Simulation summary

With r2SCAN, we obtain for ZrNb3C4 [R-3m] a V/N of 12 A^3/atom.